Compound	Symmetry	Functional	Remark	Energy of mixing from NaScTi2O6 and NaScSn2O6 in the R3 structure [meV/atom]
Na2Sc2TiSn3O12	R3, rhombohedral	HSE06 hybrid DFT	doubtful: it includes the strain energy of another functional's geometry	2.927
NaScTiSnO6	R3, rhombohedral	r2SCAN meta-GGA	-	-2.251